DFT results

With DFT-HSE06, we obtain for a Fe interstitial defect in α-Al2O3 (charge +3, spin 1/2, about Ci symmetry, nucleus: Fe with 6 O at 1.88 to 1.89 Å and 2 Al at 2.27 Å, part of the defect and with the most spin) (remark: transition-metal guests' couplings missed their lab check; the orbital term is left out, and may be large) a principal ⁵⁷Fe hyperfine value (smallest in size) of -17.0 MHz, a principal ⁵⁷Fe hyperfine value (middle in size) of 18.1 MHz, a principal ⁵⁷Fe hyperfine value (largest in size) of -43.8 MHz and a core-polarization part of the isotropic ⁵⁷Fe hyperfine coupling of -32.3 MHz.
With DFT-HSE06, we obtain for In-site Fe in bixbyite In2O3 (charge +1, spin 2, on the In site with 6 O at a mean 2.19 Å, about C2 symmetry, nucleus: Fe with 6 O at 1.87 to 2.15 Å, part of the defect and with the most spin) (remark: transition-metal guests' couplings missed their lab check; the orbital term is left out, and may be large) a principal ⁵⁷Fe hyperfine value (smallest in size) of -9.75 MHz, a principal ⁵⁷Fe hyperfine value (middle in size) of -17.0 MHz, a principal ⁵⁷Fe hyperfine value (largest in size) of -17.5 MHz and a core-polarization part of the isotropic ⁵⁷Fe hyperfine coupling of -32.6 MHz.
With DFT-HSE06, we obtain for Fe on Ga's site next to a vacancy of Ga in wurtzite GaN (P63mc) (charge -2, spin 3, about C1 symmetry, nucleus: Fe with 4 N at 1.84 to 2.00 Å, part of the defect and with the most spin) (remark: transition-metal guests' couplings missed their lab check; the orbital term is left out, and may be large) a principal ⁵⁷Fe hyperfine value (smallest in size) of -10.6 MHz, a principal ⁵⁷Fe hyperfine value (middle in size) of -11.4 MHz, a principal ⁵⁷Fe hyperfine value (largest in size) of -12.2 MHz and a core-polarization part of the isotropic ⁵⁷Fe hyperfine coupling of -22.3 MHz.
Calculations on a Fe interstitial defect in β-Si3N4 (charge +1, spin 3/2, about S6 symmetry, nucleus: Fe with 6 N at 2.44 Å, part of the defect and with the most spin) with DFT-HSE06 (remark: transition-metal guests' couplings missed their lab check; the orbital term is left out, and may be large) yield a principal ⁵⁷Fe hyperfine value (smallest in size) of -16.9 MHz, a principal ⁵⁷Fe hyperfine value (middle in size) of -16.9 MHz, a principal ⁵⁷Fe hyperfine value (largest in size) of -18.0 MHz and a core-polarization part of the isotropic ⁵⁷Fe hyperfine coupling of -31.2 MHz.